PET-OMat-S (machine-learned potential) run on LaSH(1 0 0) surface [P4/nmm, #129], 4.1 Å thick film finished: surface formation energy = 0.74 J/m²